[optB88-vdW//rev-vdW-DF2] H2O* dissociation to OH* + H* on C6H6/Mo(110) with 1.7 C6H6 species/nm², lateral cell area: 1.75 nm² (remark: the same calculation in rev-vdW-DF2 missed its lab check on clean surfaces' barriers; any barrier to entering the layer is left out): ETS relative to the gas-phase reactant = -0.20 eV
[RPBE//rev-vdW-DF2] reaction H2* + Cl* → HCl* + H* on Si-terminated C54-TiSi2(111) precovered with 10.3 Cl per nm², lateral cell area: 1.36 nm² (remark: not checked against measurements; the surface itself rearranges; the layer rearranges into a lower form than its reference; an adsorbed state may be short-lived; the layer has a lower arrangement that the search missed; may include a further rebuilding of the surface): reaction energy with each species adsorbed separately = -0.13 eV
[DD-r2SCAN] InGaZnO4 (P2/m), Si_Ga-F_i pair, cation-ordered structure, total magnetic moment 2 μB for q = +2 and 1 μB for q = +1 (remark: the same atoms are lower as another defect; the pair isn't bound at some charges; such values missed their lab check): classical (Franck-Condon) emission energy for radiative electron capture at charge +2 = 1.88 eV, vertical hole photoionization energy of the defect in charge state +2 = 2.21 eV
[r2SCAN+rVV10] hydroxylated α-cristobalite SiO2(101) (single silanols, 4.9 OH/nm²), band of the bend of OH bonded to Si (mixed with the Si-O stretch of O bonded to B and Si; Si-O stretch of OH bonded to Si; 2 modes per cell) at the reacting site after the step O-H* + BCl3 → O-BCl2* + HCl, A_cell = 1.6 nm² (remark: such values missed their lab check in r2SCAN+rVV10; the product may have lower forms): intensity-weighted harmonic frequency ΣI_iω_i/ΣI_i = 875 cm^-1
[r2SCAN on HSE06 geometries] zircon (ZrSiO4), La_Zr, charge 0, spin 1/2, about C1 symmetry, nucleus: Si with 4 O at 1.61 to 1.66 Å, 2.86 Å from the atom with the most spin (remark: the defect's images may have set the spin's place; the isotropic part lacks core polarization): ²⁹Si a_iso = 13.5 MHz, anisotropic ²⁹Si hyperfine constant b (A∥ = a + 2b) = -0.50 MHz
[HSE06 ΔSCF on r2SCAN geometries] monoclinic HfO2 (P21/c), Ca on Hf's site next to Si on Hf's site, charge -2, atom: Ca with 7 O at 2.18 to 2.42 Å, part of the defect (remark: such values missed their lab check, which had only other elements): Ca 2p XPS chemical shift vs. Ca on the Hf site (q = -2) = 0.53 eV
[r2SCAN meta-GGA] amorphous indium zinc oxide with an atomic In:Zn ratio of 1:2, Zn atom (bonded to 4 O; 3.68 Å from the defect) at interstitial H (charge -1; as H on metal; nearest metals Zn at 1.6 Å, Zn at 1.7 Å, In at 2.8 Å, Zn at 2.8 Å and Zn at 3.3 Å) (remark: such values missed their lab check; a learned potential made the glass; usually not the lowest form at this charge): electric quadrupole interaction constant C_Q(⁶⁷Zn) = -21.7 MHz, electric field gradient asymmetry parameter = 0.51
[RPBE on r2SCAN geometries] TaN (P-62m), interstitial Rh (remark: not checked against measurements; may not be converged with the cell's size; it pushes an atom of N off its site): solution energy of Rh relative to bulk Rh = 6.72 eV
[r2SCAN+rVV10] H-covered AlN(000-1), reaction InCH3(g) + H* → InH(CH3)* (insertion in a surface bond) at a surface N atom, H on three top atoms in four, 1.00 nm² cell (remark: its k-points omit Γ, so the gap may be too wide): pre-reaction HOMO level of the slab relative to E_vac = -4.28 eV, vacuum-referenced LUMO level of the slab prior to the reaction = -0.69 eV
[LAK on r2SCAN geometries] amorphous gallium zinc oxide with an atomic Ga:Zn ratio of 2:1, O atom (bonded to 3 Ga; to 3 Ga and 1 Zn without the defect; 3.49 Å from the defect) at an O vacancy (charge 0; the missing O was bonded to 3 Ga; nearest metals Ga at 1.6 Å, Ga at 1.7 Å, Zn at 3.4 Å, Zn at 3.4 Å and Ga at 3.5 Å) (remark: such values missed their lab check; a learned potential made the glass; includes a lasting rearrangement of the glass): nuclear quadrupole coupling constant C_Q of ¹⁷O = 4.37 MHz
[r2SCAN meta-GGA] amorphous indium zinc oxide with an atomic In:Zn ratio of 1:3, O atom (bonded to 1 In and 3 Zn; 2.45 Å from the defect) at an O vacancy with one H 3.0 Å away (charge -1; as H on metal; the missing O was bonded to 1 In and 3 Zn; the metals nearest to the vacant site are Zn at 1.4 Å, Zn at 1.5 Å, In at 2.1 Å, Zn at 2.5 Å and Zn at 3.2 Å) (remark: not checked against measurements; a learned potential made the glass; it may ionize in a larger cell; metals trap two of the electrons, and in HSE06 such forms are almost never as stable as charge +1; without the cell's charged background, about 0.2 eV higher per unit of positive charge; with the core hole its sign may differ): initial-state O 1s core-level shift (CLS) from the mean O binding energy in the defect-free film = -0.49 eV, initial-state ΔBE(O 1s) vs. the same atom without the defect = -0.44 eV
[r2SCAN on HSE06 geometries] 4H-SiC, Mg_Si-C_i pair, 4H polytype, charge +1, spin 1/2, on the quasi-cubic site of Si, about Cs symmetry, nucleus: C with 4 Si at 1.87 to 1.90 Å, 4.27 Å from the atom with the most spin, mean of 2 alike (remark: in a test radical the isotropic part was over 25% off the all-electron value): A_iso(¹³C) = 12.0 MHz, axial component b of the carbon-13 hyperfine tensor (A∥ = a + 2b) = 1.76 MHz
[PBEsol on r2SCAN geometries] Ta4N5 (I4/m), Sn impurity, rich limits from the elemental reference phases or the onset of spontaneous vacancy formation, neglecting secondary compound phases (remark: not checked against measurements): Q_int (equilibrium, Ta-rich, from the most stable site) = 5.52 eV, Q_int (equilibrium, N-rich, from the most stable site) = 7.59 eV
[r2SCAN+rVV10//rev-vdW-DF2] Ni(CH3C(O)CHC(CH2)O) adsorbed on Al-terminated NiAl(100) (remark: the same calculation in rev-vdW-DF2 missed its lab check): formation energy relative to Ni(s), CH4(g), H2O(g) and H2(g) = 2.17 eV
[HSE06 at r2SCAN's lattice] monoclinic ZrO2, N_O-Si_Zr pair, charge +2, at a 3-fold site of O, C1 symmetry, local vibrational mode: the only one, mainly a stretch of O-N (remark: its lab check passed, but had no case like this): harm. freq. = 1138 cm^-1
[ωB97M-V//ωB97X-D3(BJ)] reactant complex of the gas-phase abstraction Ru(acac)2(CO)2 + OH → Ru(CH3C(O)CHC(CH2)O)(acac)(CO)2 + H2O, doublet; acac: acetylacetonate (remark: not checked against measurements): relative enthalpy ΔH at 298 K (isolated reactants taken as zero) = -39.7 kJ/mol
[r2SCAN+rVV10] pristine Ru(0001) slab, band of the symmetric B-Cl stretch of Cl bonded to B and Ru (mixed with the Ru-B stretch of B bonded to two Cl and three Ru; one mode per cell) at the reacting site after the step BCl3 → BCl2* + Cl*, A_cell = 1.0 nm² (remark: such values missed their lab check in r2SCAN+rVV10; the product may have lower forms): harm. freq. = 306 cm^-1
[HSE06 on r2SCAN geometries] amorphous Ga-Zn oxide (Ga:Zn = 1:2), Zn atom (bonded to 4 O; 3.93 Å from the defect) at an O vacancy with one H 2.4 Å away (charge -1; as H on metal; the missing O was bonded to 1 Ga and 3 Zn; the metals nearest to the vacant site are Zn at 1.6 Å, Ga at 1.8 Å, Zn at 2.0 Å, Zn at 2.5 Å and Zn at 3.5 Å) (remark: such values missed their lab check; a learned potential made the glass; metals trap two of the electrons, and in HSE06 such forms are almost never as stable as charge +1): electric quadrupole interaction constant C_Q(⁶⁷Zn) = 24.1 MHz
[PBEsol on HSE06 geometries] diamond-cubic Ge, Mg_Ge, at the measured lattice, charge -1, spin 1/2, about Cs symmetry, nucleus: Ge with 4 Ge at 2.45 Å, 3.88 Å from the atom with the most spin, mean of 2 alike (remark: not fully relaxed; probably depends on the cell's size; sensitive to the k-mesh): site spin magnetisation (Voronoi-cell integration) = 0.025 electrons
[r2SCAN meta-GGA] amorphous mixed oxide of indium, gallium and zinc in the atomic proportions 4:2:3, O atom (bonded to 4 In; 2.61 Å from the defect) at an O vacancy holding one H (charge -1; as H on metal; the missing O was bonded to 2 In and 1 Ga; nearest metals In at 1.8 Å, In at 1.8 Å, Ga at 2.1 Å, In at 3.1 Å and Ga at 3.2 Å) (remark: not checked against measurements; a learned potential made the glass; it may ionize in a larger cell; metals trap two of the electrons, and in HSE06 such forms are almost never as stable as charge +1; without the cell's charged background, about 0.2 eV higher per unit of positive charge; with the core hole its sign may differ): initial-state O 1s core-level shift (CLS) from the mean O binding energy in the defect-free film = 0.09 eV, initial-state ΔBE(O 1s) vs. the same atom without the defect = -0.08 eV
[r2SCAN on HSE06 geometries] ordered Hf0.5Zr0.5O2 (Pc), Sr_Hf-Sr_Hf pair, polar orthorhombic phase, Hf and Zr in alternate (001) planes, charge -1, spin 1/2, about C1 symmetry, nucleus: Zr with 7 O at 2.02 to 2.29 Å, 3.99 Å from the atom with the most spin (remark: this charge is never the stable one; the isotropic part lacks core polarization; in a test radical the isotropic part was over 25% off the all-electron value): ⁹¹Zr anisotropic hyperfine coupling constant b (A∥ = a + 2b) = -6.14 MHz
[a collision-limit estimate on r2SCAN-D4//PBE0-D3(BJ)] gas-phase reaction W(CO)5(CNMe) → W(CO)5 + CNMe, CNMe: methyl isocyanide (remark: not checked against measurements): common logarithm of an upper bound on the high-pressure-limit rate constant in s⁻¹ at 200 °C = -6.0, common logarithm of an upper bound on the high-pressure-limit rate constant in s⁻¹ at 300 °C = -1.8, common logarithm of an upper bound on the high-pressure-limit rate constant in s⁻¹ at 400 °C = 1.1
[PBE0-D3(BJ) on r2SCAN+rVV10 geometries] amorphous HfSiO4 network, reaction Hf-O + HBr → Hf-Br + H-O of one molecule with one Hf-O bond, at one representative 2.11 Å Hf–O bond, attacked Hf coordinated by 6 O, leaving O by 1 Si and 2 Hf at 92° and 135° to that bond (remark: a learned potential made the glass): calculated gamma-point energy gap of the simulation cell before exposure to the molecule = 6.57 eV, calculated Γ-point band gap of the supercell in the pre-reaction complex = 5.86 eV
[r2SCAN meta-GGA] fcc Cu Σ9 (114)[1-10] symmetrical tilt grain boundary with Mg impurity, solute concentration at the boundary of 1 atom/1.08 nm² (remark: not checked against measurements): solute energy at the fracture surface, left in place after cleavage, relative to substitutional solution in bulk Cu (negative = segregates) = -0.63 eV